First-principles data

HSE run on Mo2O2ICl7 [P1, triclinic], at 1 GPa finished: effective mass of electrons = 1.40 m_0
r2SCAN+D3(BJ) run on C9H7N5 [P-1, triclinic], at 1.5 GPa finished: effective mass of electrons = 2.45 m_0
GGA-PBEsol run on Ag3AuHg2O8 (silver gold mercury oxide) [P-1, triclinic], [100] axis strained uniaxially by +1% finished: effective mass of electrons = 1.27 m_0
GGA-PBEsol run on Cu2GaAsSe4 [I-4, tetragonal] finished: effective mass of electrons = 0.49 m_0
SCAN+rVV10 run on ScInAl2N4 (scandium indium aluminum nitride) [P4/mmm, tetragonal] finished: effective mass of electrons = 0.34 m_0
HSE run on KSrSb (potassium strontium antimonide) [P63/mmc, hexagonal] finished: effective mass of electrons = 0.17 m_0
GLLB-SC run on CaSnO3 (calcium tin oxide) [R-3, rhombohedral], biaxially strained by -4.5% in the (0001) plane, cell otherwise fixed finished: effective mass of electrons = 0.47 m_0
GGA-PBEsol run on K7Au5Sb4O16 [P2, monoclinic], cell parameters taken from K7Ag5Sb4O16 finished: effective mass of electrons = 0.63 m_0
r2SCAN+rVV10 run on C2H8MgN2O4Te2 [P21/c], at 8 GPa (remark: doubtful) finished: effective mass of electrons = 1.32 m_0
r2SCAN+rVV10 run on C7F5N [Pc, monoclinic] (remark: doubtful) finished: effective mass of electrons = 4.70 m_0
vdW-DF-C09 run on α-AlH3, at 5 GPa finished: effective mass of electrons = 0.34 m_0
GGA-PBEsol run on MgYNO [Pca21, orthorhombic], cell parameters taken from MgLaNO finished: effective mass of electrons = 0.37 m_0
TASK run on CsTaN2O8 [C2/m, monoclinic] (remark: doubtful) finished: effective mass of electrons = 1.01 m_0
GGA-PBEsol run on hexagonal LiO [P63/mmc], -1.5% uniaxial strain along [1-100] finished: effective mass of electrons = 0.90 m_0
r²SCAN run on IrAuS4 (iridium gold sulfide) [P2/m, monoclinic], (001) biaxial strain, ε = +0.75% (remark: doubtful) finished: effective mass of electrons = 0.48 m_0
r²SCAN run on RuAsSe [P21, monoclinic] (remark: doubtful) finished: effective mass of electrons = 0.73 m_0
rVV10 run on CrSeBr [C2/m, monoclinic] finished: effective mass of electrons = 0.60 m_0
SOGGA run on MgGaAlS3Se [Cc, monoclinic] finished: effective mass of electrons = 0.23 m_0
DFT-LDA run on CCl3F3Pb [C2/m] finished: effective mass of electrons = 1.81 m_0
HSE run on TlNO2 [P3121, trigonal], (0001) biaxial strain, ε = -1.2% finished: effective mass of electrons = 1.05 m_0
TPSS run on CdZnGeSe4 [I-4], -4.5% biaxial strain in the (001) plane, other dimensions held finished: effective mass of electrons = 0.14 m_0
r²SCAN run on Li2RaGeSe4 [I-42m, tetragonal], [100] axis strained uniaxially by -1.6% finished: effective mass of electrons = 0.42 m_0
AK13 run on BaCaCd4As4 [Cmmm] finished: effective mass of electrons = 0.32 m_0
rev-vdW-DF2 run on BaIn2O4 (barium indium oxide) [R-3m, rhombohedral], +1.8% [1-100]/[11-20] shear strain finished: effective mass of electrons = 0.37 m_0